Formula	Space group	Case	Functional	Remark	Ionization energy [eV]
ordered Li3As0.5Sb0.5	P-6m2, hexagonal	(11-20) slab, 11.2 Å film	BLYP	-	3.64
ordered Mg0.2Cd0.8Se	Cm, monoclinic	(010) slab, 8.6 Å film	r2SCAN+D4	-	6.10
NiRb2Sb2	-	(100)-oriented slab, about 7 Å thick (on the ordered crystal's own axes), with Bi for the outermost Sb	HLE16	-	2.84
Hf3N4	R-3m	(10-11) surface, 14.6 Å film	optB88-vdW	-	5.41
CuLi5O4	C2/m, monoclinic	(100) slab, 8.9 Å film	HSEsol	-	6.56
N2SI2	P21/c	sheet, 1 layer	r2SCAN+rVV10	-	5.72
SrCaSn	-	(110) film, about 11 Å thick	GGA-PBEsol	-	3.26
ordered PbSe0.8Te0.2	I4/mmm, tetragonal	(110) slab, 12.4 Å film	GGA-PBEsol	-	4.40
GaInCu2Se2Te2	C2, monoclinic	(100) slab, 14.7 Å film	HISS+SOC	-	5.47
MgPb3S2Se2	R-3m	(10-10) surface, 4.7 Å film	r2SCAN+rVV10	-	5.03
ordered Cd0.75Hg0.25Te	P3m1, trigonal	(11-20) slab, 11.5 Å film	HISS	-	5.93
SnPtSe	-	(100)-oriented slab, about 9 Å thick, with Ge for the outermost Sn	DFT-LDA	-	5.08
NiLi2O2	-	(0001)-oriented slab, about 10 Å thick	AM05	-	2.12
Pb5STe4	R-3m	(11-20) surface, 9.0 Å film	HSEsol	-	5.10
CrOCl	-	sheet	HSE	-	7.66
ordered ZrS0.5Se1.5	-	two-dimensional structure	HSE	doubtful	6.34
ordered CdS0.75Se0.25	Pmn21, orthorhombic	(110) slab, 10.9 Å film	r²SCAN	-	6.24
Ga2MgSiN4	I-42m, tetragonal	(100) slab, 9.1 Å film	r²SCAN	-	6.08
CaCO3-IIIb	P-1	(010) surface, 12.1 Å film	GGA-PBEsol	-	6.26
VBaAsO6	P312, trigonal	(11-20) slab, 10.0 Å film	HISS	-	9.12
BiTl5Te4	-	(110)-oriented slab, about 9 Å thick (on the ordered crystal's own axes), with Rb for the outermost Tl	GGA-PBEsol	-	3.79
YScO3	Pnma	(001) surface, 10.8 Å film	GGA-PBEsol	-	5.62
PtSSe	R-3m, rhombohedral	two-dimensional structure, 4 layers	DFT-LDA	-	5.74
ordered Cd0.2Zn0.8Te	I-4, tetragonal	(100) slab, 4.9 Å film	GGA-PBEsol	-	5.32
GaAuAg2F6	C2/m, monoclinic	(010) slab, 12.8 Å film	WC	-	6.44
CaKClBr2	Cmcm, orthorhombic	(100) slab, 8.4 Å film	HISS+SOC	-	7.15
IrAsTe	Pca21, orthorhombic	(010) slab, 18.5 Å film	rev-vdW-DF2	-	5.14
ordered In0.875Ga0.125Se	R3m, rhombohedral	two-dimensional structure, 2 layers	r2SCAN+rVV10	doubtful	5.96
Al2CuAgS4	I-42m, tetragonal	(100) slab, 10.6 Å film	HSE	-	6.65
Ti2In2O7	C2/m, monoclinic	(110) slab, 5.2 Å film	GGA-PBEsol	-	7.11
Bi3ScO6	P21/c, monoclinic	(010) slab, 9.2 Å film	r²SCAN	-	5.55
Zn2HgS2Se	P3m1, trigonal	(11-20) slab, 4.0 Å film	HSE	-	6.47